Calculated properties

r2SCAN with HSE06 band edges gives the Sn_P defect in ordered Ga0.75Al0.25P (P-43m, No. 215) (ordered structure, atoms exchanged with the bulk elements) (remark: not checked against measurements) a formation energy with the Fermi level at midgap of 2.57 eV and a q minimizing the formation energy E_f(q) at EF = Eg/2 above the VBM of -1 e.